DFT results

cubic CsBa2AlO4 in P2_13 by DFT-r2SCAN => formation energy -2.72 eV/atom
Hf2GeN4 in Fd-3m by DFT-r2SCAN => formation energy -1.18 eV/atom